Calculated properties

formula & case & theory & remark & energy required to remove the adatom from the surface to vacuum as a free atom [eV] \\
\hline
a single Zn adatom on bare GaN(10-10) & unreacted with the surface & PBEsol & the same calculation in r2SCAN+rVV10 missed its lab check & 1.03 \\
single Ag adatom on β-Si3N4(10-10) with 4.5 NH2 and 4.5 NH per nm² & unreacted with the surface & rev-vdW-DF2 & the same calculation in r2SCAN+rVV10 missed its lab check & 0.54 \\
lone Sn adatom on the H-terminated 4H-SiC(0001) surface, one H per top-layer Si & unreacted with the surface & PBEsol & the same calculation in r2SCAN+rVV10 missed its lab check; the program warned about an electronic state & 0.50 \\
a single Zn adatom on Ru(0001), with a full layer of H in fcc hollows & unreacted with the surface & PBEsol & the same calculation in r2SCAN+rVV10 missed its lab check & 0.69 \\
single Fe atom adsorbed on Ti(0001) & unreacted with the surface & PBEsol & the same calculation in r2SCAN+rVV10 missed its lab check; includes a change of the slab's own moment; the program warned about an electronic state; the slab's magnetism may be an artefact & 5.26 \\
a single Zn adatom on Ta(110) & unreacted with the surface & PBEsol & the same calculation in r2SCAN+rVV10 missed its lab check & 1.79 \\
In/β-Mo$_2$N(001) (single adatom, clean surface) & unreacted with the surface & RPBE & the same calculation in r2SCAN+rVV10 missed its lab check & 2.19 \\
a single Ta adatom on Pt(111) & unreacted with the surface & PBEsol & the same calculation in r2SCAN+rVV10 missed its lab check & 8.72 \\
lone Mn adatom on Mo(110) with 0.5 ML of O preadsorbed at threefold hollows in a (2×1) pattern & not restricted to non-reactive adsorption & RPBE & the same calculation in r2SCAN+rVV10 missed its lab check; it reacts with the surface, and a lower structure may well be missing & 2.06 \\
a single In adatom on bare rutile TiO2(110) & unreacted with the surface & PBEsol & the same calculation in r2SCAN+rVV10 missed its lab check; depends on the slab's thickness & 2.68 \\
a single Co adatom on Ge(100)-(2×1), with one H on each dimer atom & including any reaction with the surface & r²SCAN+rVV10 & this method missed its lab check; an atom lies within the surface; it reacts with the surface, and a lower structure may well be missing & 2.66 \\
single Ir atom adsorbed on the bare ($\bar{1}$11) surface of monoclinic ZrO$_2$ & unreacted with the surface & r²SCAN+rVV10 & this method missed its lab check; rests on an intact structure that is metastable against reacting with the surface & 3.11 \\
single Ni adatom on hydroxylated monoclinic HfO2(-111), with 2.3 terminal OH and 2.3 bridging OH per nm² & unreacted with the surface & r²SCAN+rVV10 & this method missed its lab check & 2.76 \\
single Zn adatom on α-cristobalite SiO2(101) with 2.4 OSiMe3 and 2.4 OH per nm² & unreacted with the surface & HSE06+D3(BJ)//r²SCAN+rVV10 & the same calculation in r2SCAN+rVV10 missed its lab check; an atom lies within the surface & 0.39 \\
single Ti atom adsorbed on monolayer MoSe$_2$ & unreacted with the surface & HSE06+D3(BJ)//r²SCAN+rVV10 & the same calculation in r2SCAN+rVV10 missed its lab check & 2.03 \\
single Bi atom adsorbed on Ir(111) & unreacted with the surface & r²SCAN+rVV10 & this method missed its lab check & 4.39 \\
lone Ru adatom on pristine Si(100) (asymmetric dimers, p(2×2) periodicity) & not restricted to non-reactive adsorption & HSE06+D3(BJ)//r²SCAN+rVV10 & the same calculation in r2SCAN+rVV10 missed its lab check; an atom lies within the surface; it reacts with the surface, and a lower structure may well be missing & 6.58 \\
single Sn atom adsorbed on Rh(111) & unreacted with the surface & RPBE & the same calculation in r2SCAN+rVV10 missed its lab check & 4.07 \\